Computed values

One Kr atom in amorphous SiO2 of low density (at one cell's lowest site, centred 3.53 Å from the nearest atom of the undisturbed glass, closest contact Kr to O 3.54 Å) was studied in PBE0-D3(BJ) on r2SCAN+rVV10 geometries (remark: not checked against measurements; the glass is a bond-switching model), where its dissolution energy (referenced to the free gas, negative if favorable) equals -0.30 eV.
Within r2SCAN+rVV10, one Ar atom in non-crystalline AlN (most favorable site in one cell, center to nearest glass atom 2.49 Å before insertion, shortest contact after insertion 2.58 Å for Ar–Al) (remark: not checked against measurements; a learned potential made the glass) is found to have a dissolution energy (referenced to the free gas, negative if favorable) of 1.63 eV and a ΔZPE of dissolution of 0.04 eV.
Within r2SCAN+rVV10 on r2SCAN geometries, an extra Zn atom in amorphous fluorosilicate glass (SiOF) with 7% F (q = +2, midgap Fermi level, mean over the most stable site in each supercell) (remark: not checked against measurements; the glass is a bond-switching model) is found to have a solution energy relative to bulk Zn of 2.95 eV and an E_sol vs. isolated Zn atom of 1.26 eV.
an extra In atom in hydrogenated amorphous carbon (a-C:H) with 36% H (charge +1, Fermi level at mid-gap, mean over cells' lowest sites) was studied in PBEsol on r2SCAN geometries (remark: not checked against measurements; the glass is a bond-switching model), where its solution energy relative to bulk In equals 1.86 eV and its E_sol vs. isolated In atom equals -0.87 eV.
Within optB86b-vdW on r2SCAN geometries, the point defect Li_Ti in NTi (space group Fm-3m, no. 225) (chemical potentials bounded by the elemental phases or spontaneous vacancy formation, competing compounds not considered) (remark: not checked against measurements) is found to have a solution energy of Li under Ti-rich conditions, relative to bulk Li of 0.50 eV and a solution energy of Li under N-rich conditions, relative to bulk Li of -2.01 eV.
an extra molybdenum atom in organosilicate glass (SiCOH) with one methyl group per three Si (q = +2, midgap Fermi level, mean over the most stable site in each supercell) was studied in HSE06 on r2SCAN geometries (remark: not checked against measurements; the glass is a bond-switching model), where its E_sol vs. isolated Mo atom equals -0.35 eV.
an extra Sb atom in OSG (SiCOH) in which one quarter of the bridges are CH2 (charge 0 e, most stable site in each amorphous cell, cell-averaged) was studied in HSE06 on r2SCAN geometries (remark: not checked against measurements; the glass is a bond-switching model), where its E_sol vs. isolated Sb atom equals -0.32 eV.
an extra Mg atom in organosilicate glass (SiCOH) with one methyl group to each Si (q = +2, midgap Fermi level, mean over the most stable site in each supercell) was studied in HSE06 on r2SCAN geometries (remark: not checked against measurements; the glass is a bond-switching model), where its E_sol vs. isolated Mg atom equals -0.89 eV.
Within PBEsol on r2SCAN geometries, Co interstitial in a-Si2N2O (charge 0 e, most stable site in each amorphous cell, cell-averaged) (remark: not checked against measurements; a learned potential made the glass; the guest binds to a flaw of the glass in some cells; the glass settled further in some cells; this method may prefer other sites) is found to have a solution energy relative to bulk Co of 2.24 eV and an E_sol vs. isolated Co atom of -3.58 eV.
Within r2SCAN, N at a vacancy trap on the Si sublattice of SiTi (space group Pnma, no. 62) (nitrogen absorbed from gaseous N2 at a site bordered by 5 Ti, counting the cost of creating the vacancy by moving one Si to its elemental phase) (remark: not checked against measurements) is found to have a solution energy E_sol excluding zero-point energy of 0.72 eV and an E_sol (with ZPE) of 0.72 eV.
Within PBEsol on r2SCAN geometries, the point defect Ge_Al in Al2Cu (space group I4/mcm, no. 140) (remark: not checked against measurements) is found to have a dissolution energy of Ge with elemental bulk Ge and Al as reference states of 0.27 eV.
Within r2SCAN+rVV10, one N2 molecule in non-crystalline Ta2O5 (most favorable site in one cell, center to nearest glass atom 2.61 Å before insertion, shortest contact after insertion 2.59 Å for N–O) (remark: not checked against measurements; a learned potential made the glass) is found to have a dissolution energy (referenced to the free gas, negative if favorable) of -0.09 eV and a ΔZPE of dissolution of 0.05 eV.
Within PBE0-D3(BJ) on r2SCAN+rVV10 geometries, one He atom in organosilicate glass (SiCOH) with two methyl groups to three Si (modelled as Si27C18O45H54) (at one cell's lowest site, centred 2.83 Å from the nearest atom of the undisturbed glass, closest contact He to H 2.83 Å) (remark: not checked against measurements; the glass is a bond-switching model) is found to have a dissolution energy (referenced to the free gas, negative if favorable) of -0.05 eV.
Within r2SCAN+rVV10 on r2SCAN geometries, borosilicate glass (4 B : 15 Si) with a single Ga interstitial (q = +3, midgap Fermi level, mean over the most stable site in each supercell) (remark: not checked against measurements; the glass is a bond-switching model) is found to have a solution energy relative to bulk Ga of 7.34 eV and an E_sol vs. isolated Ga atom of 4.31 eV.
Cu interstitial in a-Si4O5N2 (q = +2, midgap Fermi level, mean over the most stable site in each supercell) was studied in DD-PBE0 on r2SCAN geometries (remark: not checked against measurements; a learned potential made the glass), where its E_sol vs. isolated Cu atom equals 0.24 eV.
The point defect Mo_Al in Al3Ti (space group I4/mmm, no. 139) (energetically preferred site among the inequivalent ones) was studied in r2SCAN (remark: not checked against measurements), where its dissolution energy of Mo with elemental bulk Mo and Al as reference states equals 0.92 eV.
Within r2SCAN, the point defect Ni_W in CW (space group P-6m2, no. 187) (remark: not checked against measurements) is found to have a dissolution energy of Ni with elemental bulk Ni and W as reference states of 3.52 eV.
N at a vacancy trap on the Sc sublattice of Al3Sc (space group Pm-3m, no. 221) (N coordinated by 4 Al and 1 Sc, vacancy formation energy included, N referenced to N2 gas and removed Sc to elemental Sc) was studied in r2SCAN+rVV10 on rescaled r2SCAN geometries (remark: not checked against measurements), where its solution energy E_sol excluding zero-point energy equals 1.51 eV and its zero-point-corrected dissolution energy (zero-point term from r²SCAN) equals 1.53 eV.
Within HSE06 on r2SCAN geometries, K interstitial in a-Si2N2O (q = +1, midgap Fermi level, mean over the most stable site in each supercell) (remark: not checked against measurements; a learned potential made the glass; the guest binds to a flaw of the glass in some cells; the glass settled further in some cells) is found to have an E_sol vs. isolated K atom of -2.13 eV.
One NH3 molecule in amorphous SiOCN containing 11 atomic percent hydrogen (modeled as Si40O40N18C10H14) (most favorable site in one cell, center to nearest glass atom 2.33 Å before insertion, shortest contact after insertion 2.01 Å for N–Si) was studied in r2SCAN+rVV10 (remark: not checked against measurements; the glass is a bond-switching model), where its dissolution energy (referenced to the free gas, negative if favorable) equals -0.89 eV and its ΔZPE of dissolution equals 0.16 eV.
Rh interstitial in a-HfSiO4 (q = -1, midgap Fermi level, mean over the most stable site in each supercell) was studied in HSE06 on r2SCAN geometries (remark: not checked against measurements; a learned potential made the glass), where its E_sol vs. isolated Rh atom equals -1.18 eV.
Within HSE06 on r2SCAN geometries, Mo interstitial in a-GeSe2 (q = +2, midgap Fermi level, mean over the most stable site in each supercell) (remark: not checked against measurements; a learned potential made the glass; the guest binds to a flaw of the glass in some cells; the glass settled further in some cells) is found to have an E_sol vs. isolated Mo atom of -4.31 eV.
Within DD-PBE0 on r2SCAN geometries, Y interstitial in a-Si3N4 (q = +3, midgap Fermi level, mean over the most stable site in each supercell) (remark: not checked against measurements; a learned potential made the glass; the guest binds to a flaw of the glass in some cells; the glass settled further in some cells) is found to have an E_sol vs. isolated Y atom of -4.47 eV.
F at a vacancy trap on the Ni sublattice of Ni3Si (space group Pm-3m, no. 221) (1 Si and 2 Ni around F, counting Ni vacancy formation relative to pure Ni, F supplied by HF with loss of H2) was studied in r2SCAN (remark: not checked against measurements), where its solution energy E_sol excluding zero-point energy equals 3.86 eV and its E_sol (with ZPE) equals 3.80 eV.
Within r2SCAN+rVV10 on r2SCAN geometries, an added copper atom in amorphous SiOₓ at x = 1.5 (q = +1, midgap Fermi level, mean over the most stable site in each supercell) (remark: not checked against measurements; the glass is a bond-switching model; the glass settled further in some cells) is found to have a solution energy relative to bulk Cu of 2.37 eV and an E_sol vs. isolated Cu atom of -1.76 eV.
Within RPBE on r2SCAN geometries, Mn on N's site in Ti2N (space group P42/mnm) (remark: not checked against measurements) is found to have an E_sol(Mn) vs. bulk Mn and N2 of 5.89 eV.
Within r2SCAN+rVV10, one CO molecule in amorphous SiBCN with 8% H (modelled as Si28B24N54C8H10) (at one cell's lowest site, centred 2.71 Å from the nearest atom of the undisturbed glass, closest contact C to H 2.39 Å) (remark: not checked against measurements; the glass is a bond-switching model; for the intact gas, which may also react with the glass) is found to have a dissolution energy (referenced to the free gas, negative if favorable) of -0.33 eV and a ΔZPE of dissolution of 0.04 eV.
The point defect Au_Co in CoSi2 (space group Fm-3m, no. 225) (chemical potentials bounded by the elemental phases or spontaneous vacancy formation, competing compounds not considered) was studied in RPBE on r2SCAN geometries (remark: not checked against measurements), where its solution energy of Au under Co-rich conditions, relative to bulk Au equals 1.86 eV and its solution energy of Au under Si-rich conditions, relative to bulk Au equals 0.62 eV.
Within r2SCAN+rVV10, one NH3 molecule in non-crystalline silicon oxycarbide containing 9 atom % C but no H (simulation cell Si42C10O64) (most favorable site in one cell, center to nearest glass atom 2.42 Å before insertion, shortest contact after insertion 2.03 Å for N–Si) (remark: not checked against measurements; the glass is a bond-switching model; for the intact gas, which may also react with the glass) is found to have a dissolution energy (referenced to the free gas, negative if favorable) of -0.76 eV and a ΔZPE of dissolution of 0.16 eV.
One Kr atom in hydrogenated amorphous silicon carbonitride (SiCN:H) with 39% H (modelled as Si36N22C28H54) (at one cell's lowest site, centred 2.37 Å from the nearest atom of the undisturbed glass, closest contact Kr to H 2.42 Å) was studied in r2SCAN on r2SCAN+rVV10 geometries (remark: not checked against measurements; the glass is a bond-switching model), where its dissolution energy (referenced to the free gas, negative if favorable) equals 0.25 eV.
The point defect Mo_i in N3Ta4 (space group I4/mmm, no. 139) (ordered alloy) was studied in PBEsol on r2SCAN geometries (remark: not checked against measurements), where its solution energy of Mo relative to bulk Mo equals 8.15 eV.
Within PBEsol on r2SCAN geometries, Cu interstitial in a-Ta4N5 (geometry-optimized from the largest cavities, site average) (remark: not checked against measurements; a learned potential made the glass; the glass settled further at some sites) is found to have a solution energy relative to bulk Cu of 0.78 eV.